We ran r²SCAN on Ti2NbMo3 (R-3m) and found that its theoretical band gap is 0.00 eV. When RbTe (Pbam) is calculated with GGA-PBEsol, the longest distance from Rb to its first shell of neighbours is 3.893 Å. When ordered PbS0.625Se0.375 (Cm) (50% unlike-species pairs, Cm ordering) is calculated with GGA-PBEsol, the energy relative to the Cm order with 42% unlike pairs is 0.133 meV/atom. When ordered Si0.5Ge0.125Sn0.375 (P3m1) is calculated with PET-MAD-S 1.6 (machine-learned potential), the volume is 25.9 Å³ per atom.